[r2SCAN+rVV10] Mg2HfO4 in C2/m, (100) surface, 10.6 Å film: electron affinity = 2.1 eV
[r²SCAN] β-PbO2 in P42/mnm, (110) surface, 10.6 Å film: electron affinity = 7.2 eV
[HISS] CuC2NH2Br, tellurium substitutional on bromine (Te_{Br}) in a sheet, 16.7% Te: electron affinity = 4.1 eV
[HSEsol] MgCu2Se2(11-20) in R-3m, 15.7 Å film: electron affinity = 4.1 eV
[r²SCAN] zinc cyanamide (ZnCN2) in I-42d, (110) surface plane, 15.5 Å film: electron affinity = 2.9 eV
[r²SCAN] Cs2AuH5(100) in I4mm, 9.3 Å film: electron affinity = 1.4 eV
[TASK] cesium bromodiiodide (CsI2Br) in Pnma, (001) surface plane, 4.8 Å film: electron affinity = 3.6 eV
[HSE06] Cs2NaTiBr6, (110) film, about 8 Å thick (remark: doubtful: this k-mesh is coarse for a metal): electron affinity = 3.1 eV
[optB86b-vdW] ordered GeS0.5Te0.5(11-20) in R3m, 8.0 Å film: electron affinity = 4.2 eV
[rVV10] Zr4SnSe10 in C2/m, sheet, 1 layer: electron affinity = 5.5 eV
[r²SCAN] ordered Hg0.2Zn0.8S0.6Te0.4(11-20) in R3m, 4.1 Å film: electron affinity = 3.4 eV
[HSE06] SrCu2SiS4(100) in I-42m, 6.1 Å film: electron affinity = 3.2 eV
[HSEsol] RbNaHgF6(11-20) in P312, 8.8 Å film: electron affinity = 8.0 eV
[r²SCAN] ZnAlPS, (11-20) film, about 13 Å thick (on the ordered crystal's own axes), with As for the outermost P: electron affinity = 3.9 eV
[r²SCAN] GeAsSe, phosphorus substitutional on arsenic (P_{As}) in a sheet, 1 in 12: electron affinity = 4.1 eV
[v2-sregTM] Fe2Ga2S5 in P-3m1, sheet, 2 layers (remark: not the ground state): electron affinity = 4.3 eV